Q: What does MS1 give for Ru3 V1 (P6_3/mmc) (+3.6% shear deformation between [0001] and [11-20])?
A: The density of states N(E) averaged over approximately E_F ± 0.2 eV is 1.334 states/eV per atom.

Task: estimate the LDA result for PdCu (R-3m) (at 3 GPa).
Answer: density of states N(E) averaged over approximately E_F ± 0.2 eV 0.438 states/eV per atom and average v_F 6.735 10⁵ m/s